Ta6Ni16Si7 G phase; r²SCAN; lowest plasmon: 19.79 eV
YbRu3B2 (space group P6/mmm, hexagonal); r²SCAN; lowest plasmon: 10.92 eV; width of hyperbolic range: 0.11 eV
Nb6PdAu (space group Pm-3, cubic); r²SCAN; lowest plasmon: 16.31 eV
Pt5AgSi (space group P4/mmm, tetragonal); r²SCAN; lowest plasmon: 23.12 eV
Pd2PtAg (space group Cmmm, orthorhombic); r²SCAN; lowest plasmon: 23.90 eV
Ta3Ni4 (space group I4/mmm); r²SCAN; lowest plasmon: 16.90 eV; width of hyperbolic range: 0.00 eV
Nb4ZnGeC2 (space group P-6m2, hexagonal); r²SCAN; lowest plasmon: 18.85 eV; width of hyperbolic range: 0.00 eV
SrPt2 (space group Fd-3m); r²SCAN; lowest plasmon: 22.02 eV
YRh2P (space group Cmcm, orthorhombic); r²SCAN; lowest plasmon: 15.80 eV
titanium diphosphide (space group Pnma, orthorhombic); r²SCAN; lowest plasmon: 20.56 eV; width of hyperbolic range: 0.00 eV
Sn5Te7 (space group P-3m1, trigonal); r2SCAN+rVV10; lowest plasmon: 15.48 eV; width of hyperbolic range: 0.00 eV
Pt2MnSi (space group Cmcm, orthorhombic); r²SCAN; lowest plasmon: 16.56 eV; width of hyperbolic range: 0.00 eV
Ta2V3B6 (space group Cmmm, orthorhombic); r²SCAN; lowest plasmon: 23.92 eV; width of hyperbolic range: 0.00 eV
AcIrZn (space group P63/mmc); r²SCAN; lowest plasmon: 9.59 eV; width of hyperbolic range: 0.00 eV
Cu5Si2S7 (space group Cc); r²SCAN; lowest plasmon: 19.25 eV; width of hyperbolic range: 0.00 eV
La5RuTe4 (space group I4/m, tetragonal); r2SCAN+rVV10; lowest plasmon: 11.07 eV; width of hyperbolic range: 0.00 eV
CsCl-type ruthenium monosilicide; r²SCAN; lowest plasmon: 23.84 eV
Ta3WRu (space group Cmcm, orthorhombic); r²SCAN; lowest plasmon: 15.57 eV; width of hyperbolic range: 0.00 eV
ScRuPdAl (space group F-43m, cubic); r²SCAN; lowest plasmon: 14.12 eV
EuNi5 (space group P6/mmm); r²SCAN; lowest plasmon: 7.88 eV
TaW2Mo3 (space group P4/mmm, tetragonal); r²SCAN; lowest plasmon: 15.38 eV
Fe6AlSn (space group P4/mmm, tetragonal); r²SCAN; lowest plasmon: 17.90 eV; width of hyperbolic range: 0.00 eV
CaRh3Ge2 (space group P6/mmm, hexagonal); r²SCAN; lowest plasmon: 12.91 eV; width of hyperbolic range: 0.00 eV
HfVMo (space group Imma); r²SCAN; lowest plasmon: 19.47 eV; width of hyperbolic range: 0.00 eV